Computed values

AsAuLa in No. 156 was studied in HISS, where its calculated band gap equals 0.0 eV.
Se substituting for P (site 4 of 5) in Nb8AsP7 in Amm2 (1 in 14) was studied in DFT (r2SCAN), where its density of states within about 0.4 eV of the Fermi level equals 0.274 states/eV per atom.
ordered Mn₃Si₀.₇₅Ge₀.₂₅ in No. 221 was studied in AM05 (remark: doubtful), where its net moment equals 0.3 μB/atom.
A thin film exposing the (0001) face of In₃Pt₂ (roughly 11 Å in thickness, outermost In sites occupied by Ga) was studied in DFT (PBEsol), where its density of states within about 0.2 eV of the Fermi level equals 0.337 states/eV per atom.
The (001) surface of MoNi3 in Pmmn (4.4 Å film) was studied in hybrid DFT (HSE06), where its density of states within about 0.2 eV of the Fermi level equals 0.373 states/eV per atom.
Within TM, AuV₂ in No. 69 is found to have a density of states within about 0.4 eV of the Fermi level of 0.872 states/eV per atom.
CoMo₂Ni₂Si₄ in No. 164 was studied in hybrid DFT (HSE06), where its calculated band gap equals 0.0 eV.
Within hybrid DFT (HSE06), neutral Li at an interstitial site in Cd₂InO₈Sc₃ in No. 8 (28-site supercell) is found to have a calculated widest gap near the Fermi level of 2.926 eV and a calculated gap between filled and empty levels of 0.000 eV.